NiAu2Zn3 [No. 123] was studied in r²SCAN+rVV10, where its heat of formation equals -0.22 eV per atom. Zr4PtZn [No. 65] was studied in r²SCAN+SOC, where its average DOS within approximately ±0.2 eV of the Fermi level equals 0.692 states/eV per atom. Within r²SCAN+rVV10, Ag2Pd2SnSb [No. 99] is found to have a heat of formation of -0.20 eV per atom. Within r²SCAN+D3(BJ), ordered Ta0.25Nb0.75S2 [No. 160] is found to have a density ρ of 5.088 g/cm3, an avg. NN distance r_NN of 2.455 Å, a cell length a of 6.667 Å, a c of 18.21 Å and a mean bond length between the Ta site and its 6 nearest neighbours of 2.462 Å. Within DFT-LDA, trigonal BaSi2 [No. 164] is found to have an average DOS within approximately ±0.2 eV of the Fermi level of 0.370 states/eV per atom and a ⟨v_F⟩ of 5.916 10⁵ m/s. Cs5AgBr4 [I4/mmm] was studied in GGA-PBEsol, where its elastic Debye temperature θ_D equals 105.8 K. Nb2AlSiGe [Imm2] was studied in r2SCAN meta-GGA, where its cell volume per atom equals 15.9 Å3/atom. LaSc2Ga2N5 [R-3m] was studied in GGA-PBEsol, where its directional harmonic mean hole mass ⟨1/m_h*⟩⁻¹ equals 0.699 mₑ, its Voigt–Reuss–Hill shear modulus equals 57.99 GPa, its Hill-averaged Young's modulus equals 157.6 GPa, its elastic constant C11 equals 300.2 GPa and its elastic constant C12 equals 138.9 GPa. Within GGA-PBEsol, Ti2W7 [No. 164] (remark: without LO-TO splitting) is found to have an ω_max(Γ) of 294 1/cm. Within HISS, Na2In2OSe3 [No. 5] is found to have a cell volume per atom of 25.5 Å3/atom. Within MS1, WIn2SbO8 [No. 65] is found to have a cell volume per atom of 12.6 Å3/atom. Within r2SCAN meta-GGA, MgCd2ZnSe4 [R3m] (remark: without LO-TO splitting) is found to have an ω_max(Γ) of 306 1/cm. Sn3ZnO4 [No. 38] was studied in rVV10, where its heat of formation equals -1.35 eV per atom. Within WC, MgAg2SiTe4 [No. 82] is found to have a directional harmonic mean hole mass ⟨1/m_h*⟩⁻¹ of 0.252 mₑ. TiPtS3Se [P3m1] (-1.6% biaxial strain in the (0001) plane) was studied in HSE06+D3(BJ), where its theoretical min. direct gap equals 0.983 eV. Within PET-OMAD-S (machine-learned potential), ordered Ta0.25Nb0.75Ru [No. 44] is found to have a Voigt–Reuss–Hill shear modulus of 49.51 GPa, a Hill-averaged Young's modulus of 139.0 GPa, a highest phonon frequency at q = 0 for the cell used in the calculation of 232.1 1/cm, an energy relative to the composition-weighted average of TaRu and NbRu in their Cmmm forms of -0.109 meV per atom, a Poisson's ratio (Voigt–Reuss–Hill average) of 0.404 and a v_L (polycrystal) of 5.145 km s⁻¹.